At the r²SCAN level, CaRh6SiSb3 (space group P-6m2) shows an absorption of a small sphere in water (400 to 700 nm) of 14 μm²/μm³ and an absorption of a small sphere in water (700 to 1350 nm) of 4.7 μm²/μm³.
According to r²SCAN+rVV10, Rb4AuO (space group Cmcm) has an absorption of a small sphere in water (400 to 700 nm) of 8.2 μm²/μm³ and an absorption of a small sphere in water (700 to 1350 nm) of 22 μm²/μm³.
At the r²SCAN level, NiCuAs2 (space group P-3m1) shows an absorption of a small sphere in water (400 to 700 nm) of 16 μm²/μm³ and an absorption of a small sphere in water (700 to 1350 nm) of 3.0 μm²/μm³.
According to r²SCAN, CaZnGe2 (space group P2_1/m) has an absorption of a small sphere in water (400 to 700 nm) of 14 μm²/μm³ and an absorption of a small sphere in water (700 to 1350 nm) of 5.6 μm²/μm³.
According to r²SCAN, MnAuSb (space group F-43m) has an absorption of a small sphere in water (400 to 700 nm) of 20 μm²/μm³ and an absorption of a small sphere in water (700 to 1350 nm) of 5.9 μm²/μm³.
According to r²SCAN, SrYCu2 (space group Amm2) has an absorption of a small sphere in water (400 to 700 nm) of 35 μm²/μm³ and an absorption of a small sphere in water (700 to 1350 nm) of 5.2 μm²/μm³.
According to r²SCAN, Hf2GaSb3 (space group P-4m2) has an absorption of a small sphere in water (400 to 700 nm) of 9.3 μm²/μm³ and an absorption of a small sphere in water (700 to 1350 nm) of 5.9 μm²/μm³.
At the r²SCAN level, TiPd4Zn3 (space group Pmma) shows an absorption of a small sphere in water (400 to 700 nm) of 14 μm²/μm³ and an absorption of a small sphere in water (700 to 1350 nm) of 5.3 μm²/μm³.